Calculated properties

| crystal | symmetry | theory | rhodium electric field gradient (V_zz) [×10²¹ V/m²] |
|---|---|---|---|
| tetragonal Ge3Ir4RhY2 | P-4m2, #115 | DFT-r2SCAN | 0.87 |